Computed values

amorphous SiO<sub>2</sub> surface with OH at an areal density of 4.1 nm⁻², surface O atom (bonded to Si; accepting an H bond from N, accepting an H bond from O; 0.1 Å below the adsorbate-free surface's top heavy atom) beside reacted tBuNH2 (turned into C4H12N (with H from the slab, with no bond to the surface)), coverage 0.69 per nm² by HSE06 ΔSCF on r2SCAN+rVV10 geometries (remark: its lab check passed, but had no case like this; one small patch, and a learned potential made the glass; the surface is metastable, as it has a lower form; other products may be lower) -> O 1s XPS binding energy referred to the vacuum level of the surface before adsorption and calibrated to a single measured peak 536.15 eV, ΔE<sub>B</sub>(O 1s) relative to the substrate line -2.02 eV
free pair of neutral vanadium and tantalum atoms, lowest electronic state found, head-on collision, by centre-of-mass energy by scalar-relativistic r2SCAN (remark: not checked against measurements; r2SCAN's free V atom has a configuration that isn't the lowest in CCSD(T); lacks spin-orbit coupling, which matters here) -> apsis of the collision at 1 eV 1.597 Å, apsis of the collision at 3 eV 1.537 Å, apsis of the collision at 10 eV 1.417 Å, apsis of the collision at 30 eV 1.252 Å, apsis of the collision at 100 eV 1.035 Å
an isolated pair of neutral I and Hg atoms, lowest electronic state found, head-on collision, by centre-of-mass energy by scalar-relativistic PBE0 (remark: not checked against measurements) -> apsis of the collision at 1000 eV 0.780 Å, apsis of the collision at 3000 eV 0.573 Å
a-Si<sub>3</sub>N<sub>4</sub> with 4.3 NH<sub>2</sub>/nm² and 4.3 NH/nm², reaction [C5H7O2]* + HfCp(OMe)3 → OMe* + [C5H7O2]Hf(C5H5)(OMe)2 (HfCp(OMe)3 = (cyclopentadienyl)trimethoxohafnium) at a full inhibitor layer of acetylacetone (enol) (bound by Hacac + NH2* → C5H7O2* + NH3; 3.4 per nm²), less one molecule per cell,, 1.16 nm² cell by optB88-vdW//r2SCAN+rVV10 (remark: not checked against measurements; an unconfirmed saddle; its edge-sharing tetrahedra may be unusually reactive; one patch of a glass that a learned potential made; the slab has a lower form) -> transition-state energy relative to the separated reactants 1.64 eV, activation energy E<sub>a</sub> referenced to the adsorbed state 2.62 eV
amorphous In-Ga-Zn oxide (In:Ga:Zn = 1:3:6), H atom (neighbours Zn at 1.62 Å (which has 4 O), Ga at 1.88 Å (3 O); nearest O at 2.55 and 2.61 Å) at an O vacancy holding one H (charge -1; as H on metal; the missing O was bonded to 2 Ga and 1 Zn; nearest metals Ga at 1.8 Å, Zn at 2.0 Å, Ga at 2.4 Å, Zn at 2.5 Å and Zn at 3.1 Å) by LAK on r2SCAN geometries (remark: such values missed their lab check, which had only other elements; a learned potential made the glass; it may ionize in a larger cell; metals trap two of the electrons, and in HSE06 such forms are almost never as stable as charge +1) -> nuclear quadrupole coupling constant C_Q of ²H 0.079 MHz, asymmetry parameter of the nuclear quadrupole interaction 0.07
titanium monosilicide (Pnma), (1 1 1) surface, outer planes as cut: Ti/Ti/Si/Ti at depths of 0.0/0.3/0.5/0.7 Å, axes: 6.5 × 3.6 × 5.0 Å by optB88-vdW//rev-vdW-DF2 (remark: not checked against measurements) -> surface energy per unit area (at mid-range chemical potentials) 2.73 J/m^2
amorphous oxide with a metal composition of In:Ga:Zn = 1:3:2, O atom (bonded to 2 Ga and 2 Zn; 2.85 Å from the defect) at an O vacancy holding one H (charge +1; as H on metal; the missing O was bonded to 1 Ga and 3 Zn; nearest metals Ga at 1.7 Å, Zn at 2.1 Å, Zn at 2.1 Å, Zn at 2.3 Å and Ga at 3.0 Å) by r2SCAN (remark: not checked against measurements; a learned potential made the glass; without the cell's charged background, about 0.2 eV higher per unit of positive charge; with the core hole its sign may differ) -> initial-state O 1s core-level binding energy shift relative to the O average in the defect-free film 0.19 eV, O 1s BE shift (initial state only, same atom, defective minus pristine) 0.14 eV
polar orthorhombic (Pca21) ZrO<sub>2</sub> with Ti on 6.25% of the cation sites, (111) film at +3% biaxial strain, one quasi-random Zr30Ti2O64 cell, uniform polarization reversal with oxygen crossing the cation planes, through Pbcm by LDA (remark: the same calculation in r2SCAN+rVV10 missed its lab check; the polar phase is strongly distorted; real films switch at far lower fields) -> ideal coercive field from the steepest point of the switching energy profile, forward 15.1 MV/cm, backward-switching intrinsic E<sub>c</sub>, from the steepest gradient of the energy–polarization path 16.5 MV/cm